Calculated properties

compound & system & functional & remark & result \\
\hline
H interstitial in low-density amorphous InGaZnO₄ (4.75 g/cm³) & N = 168 atoms, sample 3 & r2SCAN + transition-state theory & a learned potential made the glass; the activation energy is too high, to judge by measurements & log10 of the defect diffusion coefficient in cm²/s for charge state +1 at 100 °C -22.0; log10 of the defect diffusion coefficient in cm²/s for charge state +1 at 200 °C -17.7; log10 of the defect diffusion coefficient in cm²/s for charge state +1 at 300 °C -14.9; log10 of the defect diffusion coefficient in cm²/s for charge state +1 at 400 °C -12.8 \\
oxygen vacancy in amorphous Ga–Zn–O (Ga:Zn = 1:1) & N = 162 atoms, sample 8 & HSE06 (relaxed in HSE06) + transition-state theory with r2SCAN prefactors & a learned potential made the glass; not checked against measurements & log10 of the defect diffusion coefficient in cm²/s for charge state +2 at 100 °C -30.3; log10 of the defect diffusion coefficient in cm²/s for charge state +2 at 200 °C -23.8; log10 of the defect diffusion coefficient in cm²/s for charge state +2 at 300 °C -19.6; log10 of the defect diffusion coefficient in cm²/s for charge state +2 at 400 °C -16.7 \\
interstitial hydrogen in amorphous indium gallium oxide (In:Ga = 1:5) & N = 180 atoms, sample 3 & HSE06 (relaxed in HSE06) + transition-state theory with r2SCAN prefactors & a learned potential made the glass; the activation energy is too high, to judge by measurements & log10 of the defect diffusion coefficient in cm²/s for charge state +1 at 100 °C -22.5; log10 of the defect diffusion coefficient in cm²/s for charge state +1 at 200 °C -17.9; log10 of the defect diffusion coefficient in cm²/s for charge state +1 at 300 °C -14.9; log10 of the defect diffusion coefficient in cm²/s for charge state +1 at 400 °C -12.7 \\
interstitial H in amorphous In-Ga-Zn oxide (In:Ga:Zn = 2:1:1) & 171-atom sample no. 1 & DD-PBE0 + transition-state theory with r2SCAN prefactors & a learned potential made the glass; the activation energy is too high, to judge by measurements & log10 of the defect diffusion coefficient in cm²/s for charge state +1 at 100 °C -16.1; log10 of the defect diffusion coefficient in cm²/s for charge state +1 at 200 °C -13.0; log10 of the defect diffusion coefficient in cm²/s for charge state +1 at 300 °C -10.9; log10 of the defect diffusion coefficient in cm²/s for charge state +1 at 400 °C -9.4 \\
V_O in a-In-Ga-Zn-O (In:Ga:Zn = 1:1:2) & N = 162 atoms, sample 8 & r2SCAN + transition-state theory & a learned potential made the glass; not checked against measurements; corrected for the glass's own relaxation & log10 of the defect diffusion coefficient in cm²/s for charge state +2 at 100 °C -15.0; log10 of the defect diffusion coefficient in cm²/s for charge state +2 at 200 °C -12.3; log10 of the defect diffusion coefficient in cm²/s for charge state +2 at 300 °C -10.5; log10 of the defect diffusion coefficient in cm²/s for charge state +2 at 400 °C -9.3 \\
interstitial H in amorphous In-Ga-Zn oxide (In:Ga:Zn = 1:3:6) & 154-atom sample no. 2 & HSE06 + transition-state theory with r2SCAN prefactors & a learned potential made the glass; the activation energy is too high, to judge by measurements & log10 of the defect diffusion coefficient in cm²/s for charge state +1 at 100 °C -18.1; log10 of the defect diffusion coefficient in cm²/s for charge state +1 at 200 °C -14.4; log10 of the defect diffusion coefficient in cm²/s for charge state +1 at 300 °C -12.0; log10 of the defect diffusion coefficient in cm²/s for charge state +1 at 400 °C -10.3 \\
an O vacancy in amorphous Ga-Zn oxide (Ga:Zn = 2:1) & mean over samples & r2SCAN + transition-state theory & a learned potential made the glass; not checked against measurements & log10 of the defect diffusion coefficient in cm²/s for charge state +2 at 100 °C -21.8; log10 of the defect diffusion coefficient in cm²/s for charge state +2 at 200 °C -17.5; log10 of the defect diffusion coefficient in cm²/s for charge state +2 at 300 °C -14.7; log10 of the defect diffusion coefficient in cm²/s for charge state +2 at 400 °C -12.8 \\
oxygen vacancy in amorphous Ga–Zn–O (Ga:Zn = 5:1) & N = 174 atoms, sample 3 & HISS + transition-state theory with r2SCAN prefactors & a learned potential made the glass; not checked against measurements; the highest saddle's energy is only estimated; corrected for the glass's own relaxation & log10 D (cm²/s) at 100 °C, EF at the CBM, with trapping in charge state 0 -37.7; log10 D (cm²/s) at 200 °C, EF at the CBM, with trapping in charge state 0 -29.8; log10 D (cm²/s) at 300 °C, EF at the CBM, with trapping in charge state 0 -24.6; log10 D (cm²/s) at 400 °C, EF at the CBM, with trapping in charge state 0 -20.9 \\